First-principles data

PBEsol predicts that a neutral I vacancy (site 1 of 4) in TlAlI4 in P21/c (24-atom cell, from the pure elements) has a ΔEf of 2.73 eV.

rMS-RPBEl gives the neutral Pb_Sn defect in PbSn₂Te₃ in Immm (30-atom supercell, referenced to the pure elements) (remark: doubtful: it includes the strain energy of another functional's geometry) a ΔEf of -0.31 eV.

r2SCAN gives WCr₃(110) surface in Fm3̄m (6.2 Å thin film) (remark: doubtful) a calculated band gap Eg of 0.00 eV.

r2SCAN predicts that a neutral W-on-Nb antisite in NbW2Mo5 in I4/mmm (32-atom cell, from the pure elements) has a ΔEf of 0.43 eV.

PBEsol predicts that Pd8Cu3 in C2/m has a lattice constant a of 8.566 Å, a b-axis lattice constant of 3.777 Å and a c lattice constant of 9.694 Å.

rVV10 predicts that ZnMoO₄ in C2/c has a lowest optical phonon frequency at Γ (imaginary shown as negative) of 63.82 cm-1.

PBEsol predicts that Ni₃In₄ in C2/m has a DOS near EF (about ±0.2 eV) of 0.549 states/eV per atom, a GH of 35.03 GPa, an E_VRH of 93.49 GPa, a VRH Poisson's ratio of 0.334, a longitudinal acoustic velocity (polycrystalline average) of 4.049 km s⁻¹ and a polycrystalline transverse sound velocity of 2.019 km s⁻¹.

HSE06 gives the neutral V_N defect (site 4 of 4) in Y₂InAlN₄ in Pm (32 atoms per supercell) a calculated largest energy gap near the Fermi level of 0.886 eV, a calculated ε(lowest unoccupied) − ε(highest occupied) of 0.594 eV, a total spin moment ms of the cell of 1 μ_B and a largest local magnetic moment (spin contribution) of 0.134 μ_B.

r2SCAN gives TaVWSi₆(100) surface in Fmm2 (9.1 Å thin film) an average nearest-neighbor distance ⟨dNN⟩ of 2.539 Å, a separation of the film's two opposite outermost atomic planes of 6.993 Å and a separation of the closest pair of atoms of 2.477 Å.

HSE06 predicts that Zn substituting for Ni in CoNi2Sn4 in R-3m (1 in 8) has a substitution energy of 0.79 eV.

LDA gives Zr₄PN₂ in Cmcm a DOS near EF (about ±0.4 eV) of 0.465 states/eV per atom.

GLLB-SC predicts that Ca₆SeTe₂S₃ in C2 (remark: doubtful) has an average electron effective mass of 0.43 m_0.